First-principles data

Compound & Symmetry & System & Functional & Remark & Result \\
\hline
ScZr3Al12 & P4mm, No. 99 & - & DFT (r2SCAN) & - & volume 17.3 Å³/atom \\
ZrTiO4 & I-4m2 & +2% biaxial strain in the (001) plane & PBEsol+D3(BJ)-ATM & - & hole mass (harmonic mean over directions) 2.195 m_e; energy relative to the unstrained cell 8.468 meV/atom; mean in-plane stress, positive in tension 5.417 GPa \\
V2CoP2 & Pnnm, No. 58 & - & DFT (PBE) & - & largest spin moment on one atom 0.000 μB \\
Cu2Ga2HfSnO8 & Imm2, No. 44 & - & DFT (r2SCAN) & - & formation energy -1.82 eV/atom \\
Ca3Pb & Pm-3m, No. 221 & +1% biaxial strain parallel to (110) & DFT (r2SCAN) & - & energy relative to the unstrained cell 1.360 meV/atom; mean in-plane stress, positive in tension 0.732 GPa \\
Pb3SeO6 & Cmcm, No. 63 & - & PBE0@PBE & - & calculated smallest direct gap 3.745 eV \\
GaTe & - & sheet, +2.4% biaxial strain in its plane & DFT (PBE) & - & ionization potential 5.26 eV \\
GaS & - & atomically thin sheet, uniaxially strained in-plane by -0.8%, normal to a shortest lattice vector & DFT (PBE) & - & mean distance to the nearest neighbour 2.351 Å; height between the outermost atoms 4.654 Å; shortest distance from S to its first shell of neighbours 2.351 Å; longest distance from S to its first shell of neighbours 2.357 Å; transverse strain in the plane 0.197 % \\
PbCr2GeO6 & P4mm, No. 99 & - & LAK & - & density of states within about 0.2 eV of the Fermi level 0.351 states/eV per atom; spin polarisation near the Fermi level 100 %; largest spin moment on one atom 2.343 μB \\
HfVO4 & Cmmm & +2.25% uniaxial strain along [001] & DFT (r2SCAN) & - & magnetic moment 0.17 μB/atom \\
TiHfC2 & P6_3mc, No. 186 & - & DFT (PBEsol) & - & density 8.219 g/cm³; mean distance to the nearest neighbour 2.048 Å; lattice constant a 3.647 Å; lattice constant c 8.784 Å; mean distance from the Hf site to its 4 nearest neighbours 2.192 Å \\
GaSe & - & atomically thin sheet & DFT-LDA & - & mean in-plane Young's modulus of the sheet 77.16 N/m \\
BiIn3O6 & R3, No. 146 & - & DFT (PBE) & - & lattice constant a 5.715 Å; lattice constant c 14.99 Å; density 7.631 g/cm³; mean distance to the nearest neighbour 2.187 Å; shortest distance from In to its first shell of neighbours 2.150 Å; longest distance from In to its first shell of neighbours 2.301 Å \\
Sr2InNbO6 & P4/mmm, No. 123 & - & DFT-LDA & doubtful: it includes the strain energy of another functional's geometry & formation energy -3.06 eV/atom \\
TiV2NbO8 & Cmmm, No. 65 & -1.2% biaxial strain parallel to (100) & DFT (r2SCAN) & - & magnetic moment 0.25 μB/atom \\
RuPtNiSi6 & P3m1, No. 156 & - & DFT (PBE) & - & volume 15.0 Å³/atom \\